Computed values

Si3Ge3N8 (space group R-3m) was studied in GGA-PBE, where its formation energy per atom equals -0.5 eV/atom.
the rutile O2Ti (001) surface (space group #136) (4.4 Å slab) was studied in GGA-PBEsol, where its electron affinity χ equals 3.8 eV. In experiments on O2Ti (rutile, P42/mnm), the electron affinity is 3.9 eV (approximate).